{"formula": "Mg3Zn5S7Se", "sg": "P3m1", "xc": "DD-r2SCANH", "calculated smallest direct gap [eV]": 3.654}